Simulation summary

Ga vacancy with added 2 H near the interface of SiO2 on the polar faces of GaN, 3.3 Å inside GaN from interface 1, SiO2/GaN on the (0001) Ga face by HISS (remark: one site in one model; the defect moves or rebonds away from this site; a broken-symmetry spin state; not checked against measurements) -> binding energy of 2 H atoms with respect to free atoms, positive for bound, Fermi level at the GaN valence-band edge 7.39 eV
NiAl(110)/O-terminated α-quartz SiO2(0001) coincidence interface with Co substituted on Al sites, substituting at the Al site of greatest compression, areal density one solute per 1.74 nm², 15:8 cell matching, rotation angle 30°, SiO2 in-plane strains of 2.9% and 0.8% by r²SCAN (remark: not checked against measurements; an idealized interface, with no sites tried inside the SiO2; the partner has distorted) -> energy of the segregated solute minus that of the solute on a substitutional site in bulk NiAl 1.46 eV
bare Ru(10-10), ordered monolayer of the amine C12H27N (R-NH2 → RNH2*, R = dodecyl), 3.49 molecules per nm², 2 per cell by BEEF-vdW on rev-vdW-DF2 geometries (remark: this kind of calculation missed its lab check; such changes were mostly too negative) -> change in work function after coating (Δφ) -2.27 eV
AuAl2 (Fm-3m), dissolved Os, rich limits set by the pure elements or spontaneous vacancies, ignoring other compounds by RPBE on r²SCAN geometries (remark: the same calculation in r2SCAN missed its lab check) -> equilibrium activation energy for diffusion by the Al vacancy mechanism, relative to its most stable site (Au-rich limit) 3.37 eV, activation energy for Al-vacancy-mediated diffusion at equilibrium under Al-rich conditions, referenced to the most stable site 5.88 eV
Si(111) with singly terminated top-layer atoms (2.6 per nm² carrying Br instead of H, any others keeping H), recoil ejection of SiBr from the surface, T = 0 K, supercell area 1.15 nm², one trajectory following a 18.73 eV outward normal recoil of the whole SiBr species, with its Si atom 2.25 Å deeper than the topmost atom and 3 Si–Si bonds to the surface by r²SCAN molecular dynamics -> potential energy change at 73.88 fs 9.01 eV, potential energy change at 86.32 fs 9.88 eV, potential energy change at 99.38 fs 10.29 eV
α-AlF3(01-12) at its sixfold-coordinated site, reaction Al* + 3 F* + 2 Hacac(g) → Al vacancy + AlF(acac)2(g) + 2 HF(g) at a top Al atom (originally bonded to 6 F), periodic surface cell, 1.92 nm² in area by r²SCAN+rVV10 (remark: this method missed its lab check on which materials etch) -> overall reaction energy, normalised to the number of atoms removed 4.65 eV
the gas-phase dissociative electron attachment e⁻ + Fe(CO)3(PF3) → Fe(CO)2(PF3)⁻ + CO by r²SCAN-D4//ωB97X-D3(BJ) (remark: not checked against measurements; the double hybrid and the other functionals disagree; a ground state's spin is unsure) -> thermochemical reaction threshold ΔE(0 K) -0.24 eV
amorphous Ga-Zn oxide (Ga:Zn = 5:1), O atom (neighbours Ga at 1.84 Å (which has 4 O), Ga at 1.85 Å (4 O), Ga at 1.92 Å (5 O); 3.8 Å from the defect) at interstitial H (charge -1; as H on metal; nearest metals Ga at 1.6 Å, Ga at 2.6 Å, Ga at 2.7 Å, Ga at 2.8 Å and Zn at 2.9 Å) by LAK on r²SCAN geometries (remark: such values missed their lab check; a learned potential made the glass; usually not the lowest form at this charge) -> ¹⁷O C_Q 5.88 MHz, asymmetry η_Q of the quadrupole coupling tensor 0.55
amorphous gallium-zinc oxide (1:1 Ga:Zn), O atom (bonded to 2 Ga and 1 Zn; 3.52 Å from the defect) at interstitial H (charge +1; as a hydroxyl; nearest metals Zn at 2.4 Å, Zn at 2.4 Å, Zn at 2.6 Å, Ga at 2.7 Å and Zn at 2.7 Å) by r²SCAN (remark: not checked against measurements; a learned potential made the glass; includes a lasting rearrangement of the glass; without the cell's charged background, about 0.2 eV higher per unit of positive charge; with the core hole its sign may differ) -> O 1s binding energy shift in the initial-state approximation, relative to the O mean in the pristine film 0.37 eV, change in the atom's initial-state O 1s binding energy on introducing the defect -0.03 eV
ZrN (Fm-3m), compressed along the [100] axis, cell otherwise free to relax by r²SCAN -> energy increase ΔE over the unstrained state at 0.8% compressive strain 1.3 meV/atom, energy increase ΔE over the unstrained state at 2% compressive strain 8.2 meV/atom, energy increase ΔE over the unstrained state at 4% compressive strain 35.7 meV/atom, energy increase ΔE over the unstrained state at 6% compressive strain 88.3 meV/atom, energy increase ΔE over the unstrained state at 8% compressive strain 172.1 meV/atom, energy increase ΔE over the unstrained state at 10% compressive strain 293.9 meV/atom
polar orthorhombic (Pca21) HfO2 with Al on 3.12% of the cation sites, Y on 3.12% of the cation sites and compensating vacancies on 1.56% of the O sites, stress-free, one quasi-random Hf30AlYO63 cell by LDA -> ε_r^S (static, mean) 21.2, static relative permittivity ε_r along the long axis a at constant strain 18.5, κ along b (static, fixed strain) 23.1, static relative permittivity ε_r along the polar c-axis at constant strain 21.9
hydroxylated m-HfO2(001) (7.6 bridging OH nm⁻²), recoil ejection of O from the surface, primary knock-on atom O, 2.22 Å deeper than the outermost atom, 3 O–Hf bonds to the slab, directed along the normal toward vacuum, 1.06 nm² cell, 0 K by r²SCAN molecular dynamics (remark: not checked against measurements; from the kinematics of one elastic head-on hit from behind, so not a sputtering threshold) -> lowest helium ion kinetic energy that can impart the threshold recoil 19.6 eV, lowest neon ion kinetic energy that can impart the threshold recoil 12.7 eV, lowest argon ion kinetic energy that can impart the threshold recoil 15.3 eV, lowest krypton ion kinetic energy that can impart the threshold recoil 23.2 eV, lowest xenon ion kinetic energy that can impart the threshold recoil 32.3 eV, electron energy E_e required to produce the threshold recoil in a head-on elastic collision 84.3 keV
clean, dimerized Si0.5Ge0.5(100) with p(2x2) dimer buckling, Xe atom (no bond to the surface) of reacted XeF2 (split into Xe (with no bond to the surface) and 2 × F (on Si)), adsorbed at a surface density of 0.82 × 10¹⁴ per cm² by HSE06 ΔSCF on r²SCAN+rVV10 geometries (remark: its lab check passed, but had no case like this; one random arrangement of the alloy; other products may be lower) -> E_B(Xe 3d5/2) (adsorbate-free surface E_vac = 0, calibrated to one experimental line) 675.26 eV
amorphous indium-zinc oxide (1:5 In:Zn), Zn atom (bonded to 4 O; 3.31 Å from the defect) at interstitial H (charge -1; as H on metal; nearest metals Zn at 1.6 Å, Zn at 1.8 Å, Zn at 2.2 Å, Zn at 3.3 Å and Zn at 3.3 Å) by HSE06 on r²SCAN geometries (remark: such values missed their lab check; a learned potential made the glass; usually not the lowest form at this charge; includes a lasting rearrangement of the glass) -> electric quadrupole interaction constant C_Q(⁶⁷Zn) -27.9 MHz
CdTe, As_Te center, charge -1, atom: Cd with 1 As at 2.59 Å and 3 Te at 2.89 Å, 2.6 Å from the defect by PBEsol ΔSCF on r²SCAN geometries (remark: such values missed their lab check, which had only other elements) -> Cd 3d core-level shift relative to the perfect crystal -0.53 eV
gaseous GaMe2(Me-amd), name: (N,N'-dimethylacetamidinato)dimethylgallium by G0W0@ωB97X-D3(BJ)//ωB97X-D3(BJ) -> ionisation energy of occupied level 1, counted from the highest, degenerate levels grouped 8.0 eV